DFT results

orthorhombic AgAuCa2Cu2Si4 (space group C222) / mBEEF / density of states within about 0.4 eV of the Fermi level: 0.302 states/eV per atom / energy of mixing from CaAgCuSi2 and CaAuCuSi2 in the I-4m2 structure: -0.937 meV/atom